Calculated properties

- Mn2Ge (space group P63/mmc), +3% shear strain between [0001] and [11-20]: r²SCAN minimum optical phonon frequency ω_min at the Γ point (imaginary modes negative) 120.4 cm^-1
- Ca2 Cu1 Pt3 (space group R-3m): PBEsol minimum optical phonon frequency ω_min at the Γ point (imaginary modes negative) 69.48 cm^-1, phonon-limited basal-plane resistivity at 300 K 20.64 μΩ-cm, phonon contribution to the c-axis resistivity at 300 K 19.09 μΩ-cm, λ_ep 0.301, electron MFP at 300 K 7.823 nm
- MgZrTeO6 (space group P312), +2% biaxial strain in the (11-20) plane: PET-MAD-S 1.6+D3(BJ) (machine-learned potential) minimum optical phonon frequency ω_min at the Γ point (imaginary modes negative) 66.58 cm^-1
- Bi2 Sc1 Si2 Zr1 (space group P4mm): LDA minimum optical phonon frequency ω_min at the Γ point (imaginary modes negative) 77.65 cm^-1
- Ag1 O3 Se1 (space group P21/m): HSE06 minimum optical phonon frequency ω_min at the Γ point (imaginary modes negative) -85.37 cm^-1
- ordered BaAl2Si1.5Ge0.5 (space group P-4m2): PBEsol minimum optical phonon frequency ω_min at the Γ point (imaginary modes negative) 65.05 cm^-1, phonon-limited basal-plane resistivity at 300 K 14.48 μΩ-cm, phonon contribution to the c-axis resistivity at 300 K 189.6 μΩ-cm, λ_ep 0.555, electron MFP at 300 K 7.216 nm
- CsKRb2Li4Te4 (space group I4mm), -1.5% biaxial strain in the (001) plane: r²SCAN minimum optical phonon frequency ω_min at the Γ point (imaginary modes negative) 53.31 cm^-1, direction-averaged optical dielectric constant 4.170, n_avg (long-wavelength limit, mean over directions) 2.042, birefringence (n_e − n_o) -0.066
- ZnCd2Se3 (space group P3m1), -3% uniaxial strain along [0001], other dimensions held: r²SCAN minimum optical phonon frequency ω_min at the Γ point (imaginary modes negative) 21.28 cm^-1
- Ga4 N1 P2 Sb1 (space group R3m), constrained to the Ga4NP2As lattice: r²SCAN minimum optical phonon frequency ω_min at the Γ point (imaginary modes negative) 34.25 cm^-1
- CdSe (space group P3121): BLYP minimum optical phonon frequency ω_min at the Γ point (imaginary modes negative) 15.36 cm^-1
- ordered Sc0.5Ga0.5N (space group R-3m), -2% [0001] uniaxial strain: r²SCAN (remark: doubtful: the pseudopotential, basis or grid may have caused an error) minimum optical phonon frequency ω_min at the Γ point (imaginary modes negative) 166.4 cm^-1
- Ag1 Br2 Rb1 (space group P4/nmm): r²SCAN+D3(BJ)-ATM minimum optical phonon frequency ω_min at the Γ point (imaginary modes negative) 22.44 cm^-1, direction-averaged optical dielectric constant 3.234, n_avg (long-wavelength limit, mean over directions) 1.798, birefringence (n_e − n_o) -0.050
- Hf1 O8 Sn3 (space group P-4m2), -0.5% [001] uniaxial strain: r²SCAN minimum optical phonon frequency ω_min at the Γ point (imaginary modes negative) 45.90 cm^-1, direction-averaged optical dielectric constant 3.784, n_avg (long-wavelength limit, mean over directions) 1.945, birefringence (n_e − n_o) 0.023
- Mg1 Pb2 Sn2 Te5 (space group Imm2): MACE-MPA-0 (machine-learned potential) minimum optical phonon frequency ω_min at the Γ point (imaginary modes negative) -63.78 cm^-1
- Sc2TiSe4 (space group Cmmm): PBEsol minimum optical phonon frequency ω_min at the Γ point (imaginary modes negative) 77.30 cm^-1
- ordered V2Si0.5Sn0.5C (space group P-6m2): r²SCAN minimum optical phonon frequency ω_min at the Γ point (imaginary modes negative) 92.82 cm^-1
- As1 N1 Sr6 (space group C2/m), -3% strain along [100], no Poisson relaxation: PBEsol minimum optical phonon frequency ω_min at the Γ point (imaginary modes negative) 51.30 cm^-1
- C1 Ge7 (space group Cm): r²SCAN minimum optical phonon frequency ω_min at the Γ point (imaginary modes negative) 58.96 cm^-1
- antiperovskite Mn3PtN (space group Pm-3m), constrained to the Mn3CuN lattice: PBEsol minimum optical phonon frequency ω_min at the Γ point (imaginary modes negative) -121.0 cm^-1
- Au1 Pd1 Zn1 (space group I4mm), ε_biax = +2.25% in the (001) plane: r²SCAN minimum optical phonon frequency ω_min at the Γ point (imaginary modes negative) 96.76 cm^-1
- Cu1 Hf1 Ir1 (space group Cmcm): HSE06 minimum optical phonon frequency ω_min at the Γ point (imaginary modes negative) 83.38 cm^-1
- AlB2-type ZrB2 (space group P6/mmm), +2.25% shear strain between [11-20] and [1-100]: SOGGA minimum optical phonon frequency ω_min at the Γ point (imaginary modes negative) 460.0 cm^-1
- 2H-WSe2 (space group P63/mmc): r²SCAN+D3(BJ) minimum optical phonon frequency ω_min at the Γ point (imaginary modes negative) 22.44 cm^-1
- Ag1 Al1 Zr1 (space group P-6m2), +1.5% [0001] uniaxial strain: BLYP minimum optical phonon frequency ω_min at the Γ point (imaginary modes negative) 95.26 cm^-1